DFT results

## C15H12O2S (No. 2)
r2SCAN+rVV10 results
elastic stiffness constant C24: 4.3 GPa
elastic stiffness constant C25: -1.3 GPa
elastic stiffness constant C26: -0.8 GPa
elastic stiffness constant C34: 1.9 GPa
elastic stiffness constant C35: -0.5 GPa
elastic stiffness constant C36: 0.6 GPa

## tavorite-type FFeNaO4S
DFT-HSE06 results
computed band-gap energy: 4.45 eV

## F5Mn3O (No. 12)
r2SCAN+U shifted to the HSE06 gap results
refractive index at 589 nm for light polarized at 4° to a: 1.47
n (E ∥ b, λ = 589 nm): 1.44
refractive index (589 nm, nearly ⊥ ab plane): 2.57

## B2La2Rh5Sn (No. 127)
DFT-r2SCAN results
reflectance (λ = 450 nm): 44 %
reflectance (λ = 550 nm): 45 %
reflectance (λ = 633 nm): 42 %
reflectance (λ = 650 nm): 42 %

## Ba3Ga2Si4 (No. 12)
DFT-r2SCAN results
worst-axis ρ0λ: 67.2 ×10⁻¹⁶ Ω m²

## Na2OS2Ti (No. 14)
r2SCAN shifted to the HSE06 gap results
E_onset (direct absorption, α = 1/μm): 3.76 eV
computed blueshift of the absorption onset from the bandgap: 0.10 eV
E_onset (direct absorption, α = 10/μm): 3.82 eV
absorption coefficient at 589 nm from direct transitions: 0.00 per μm
maximum theoretical PV efficiency for a 0.5-micrometer-thick absorber (direct absorption only): 0.4 %

## AlFeW (No. 107)
DFT-r2SCAN results
interband ε2 at 0.5 eV: 26
interband ε2 at 0.75 eV: 29
interband ε2 at 1 eV: 24
interband ε2 at 1.25 eV: 19
interband ε2 at 1.5 eV: 20
interband ε2 at 2 eV: 23

## NiSc3Zn2 (No. 123)
DFT-r2SCAN results
elastic stiffness constant C11: 140 GPa
elastic stiffness constant C12: 64.9 GPa
elastic stiffness constant C13: 73.1 GPa
elastic stiffness constant C33: 122 GPa
elastic stiffness constant C44: 60.9 GPa
elastic stiffness constant C66: 64.8 GPa

## GaPd6V (No. 123)
DFT-r2SCAN results
V 3d projected DOS at the Fermi level (states/eV per V atom): 1.06
Pd 4d projected DOS at the Fermi level (states/eV per Pd atom): 0.53
Ga 4s projected DOS at the Fermi level (states/eV per Ga atom): 0.036
Ga 4p projected DOS at the Fermi level (states/eV per Ga atom): 0.097

## BaCu2Sb2Se6 (No. 2)
r2SCAN+rVV10 results
elastic stiffness constant C11: 58.4 GPa
elastic stiffness constant C12: 4.9 GPa
elastic stiffness constant C13: 8.4 GPa
elastic stiffness constant C22: 36.0 GPa
elastic stiffness constant C23: 8.9 GPa
elastic stiffness constant C33: 37.1 GPa

## CoNiTh2 (No. 11)
DFT-r2SCAN results
computed band-gap energy: 0.00 eV

## Te2ZnZr (No. 38)
DFT-HSE06 results
computed band-gap energy: 0.00 eV

## GaMg14Sn (No. 38)
DFT-r2SCAN results
shortest Mg–Ga distance: 3.07 angstrom
Mg–Mg nearest-neighbor distance: 3.09 angstrom
shortest Mg–Sn distance: 3.09 angstrom

## Ca3CrN8Ta3 (No. 166)
r2SCAN shifted to the HSE06 gap results
RI at 589 nm (polarization ⊥ c): 3.18
refractive index nc at 589 nm: 2.87

## FrPaO3 (Pm-3m)
DFT-HSE06 results
computed band-gap energy: 4.50 eV

## BaZnZr2N4 (Cmcm)
DFT-r2SCAN results
energy separation ΔE to the next valence band: 0.00 eV

## ThRuH3 (Cmcm)
DFT-r2SCAN results
DOS at the Fermi level (SOC included): 0.14 per eV per atom

## C22H10N8PtS8 (No. 2)
r2SCAN+rVV10 results
n-type DOS effective mass: 11 mₑ
conduction band effective density of states Nc at 300 K: 8.7e+20 cm^-3
energy difference between the first and second conduction bands: 0.17 eV
effective mass of a hole (m*h): 4.4 mₑ
density of states effective mass of holes: 6.5 mₑ
effective density of states in the valence band at 300 K: 4.2e+20 cm^-3

## NiSi2Zr (No. 63)
DFT-r2SCAN results
Re εr at 633 nm wavelength: 0.45
imaginary relative permittivity (2nk) at 633 nm: 23

## In2Pd5Rh (No. 55)
DFT-r2SCAN results
interband ε2 at 3 eV: 11
interband ε2 at 5 eV: 5.6

## LaPd2Pt (P4/mmm)
DFT-r2SCAN results
La 5d projected DOS at the Fermi level (states/eV per La atom): 0.30
La 4f projected DOS at the Fermi level (states/eV per La atom): 0.025
Pd 4d projected DOS at the Fermi level (states/eV per Pd atom): 0.079
Pt 5d projected DOS at the Fermi level (states/eV per Pt atom): 0.12

## As2SiZn (No. 160)
DFT-r2SCAN results
avg. Bader charge (Zn): 0.56 e
avg. Bader charge (Si): 1.01 e
avg. Bader charge (As): -0.79 e

## CaMnTi(PO4)3 (Cc)
r2SCAN+U results
n-type DOS effective mass: 0.90 mₑ
conduction band effective density of states Nc at 300 K: 2.2e+19 cm^-3
separation between the lowest conduction band and the next one of the same spin: 0.59 eV
energy of the opposite-spin conduction band minimum above the CBM: 1.09 eV
effective mass of a hole (m*h): 2.3 mₑ
density of states effective mass of holes: 2.0 mₑ

## rutile-type O2Ta
DFT-r2SCAN results
modulus of rigidity (G): 114 GPa
Young's modulus: 301 GPa
Poisson's ratio: 0.32
calculated density: 10.1 g/cm3
hydrostatic bulk modulus: 274 GPa
AU: 1.9
experiment: density = 10 g/cm³ (tetragonal, 298 K)